an unsupported 5-cation-layer (111) slab cleaved from ferroelectric o-ZrO2 (Pca21) (polar axis c, with 1 HF taken up on each face per 46 Å² cell) was studied in r2SCAN+rVV10 (remark: the same calculation in HSE06 missed its lab check; it may have no barrier to the lower form; sensitive to the arrangement of H; only metastable; the k-mesh can miss a band edge), where its IP (bulk VBM, P⁺ surface) equals 7.08 eV and its IE from the bulk valence band edge (P⁻ face) equals 8.56 eV.
an M-phase (P21/c) HfO2 (001) film with 2 layers of metal ions and vacuum on both sides (with 2 × (O replaced by 2 F) on each face per 26 Å² cell) was studied in HSE06 on r2SCAN+rVV10 geometries (remark: not checked against measurements; the k-mesh can miss a band edge), where its ionization energy averaged over both surfaces equals 10.61 eV, its EA (average of both surfaces) equals 3.62 eV and its calculated Eg (counting any surface states) equals 6.99 eV.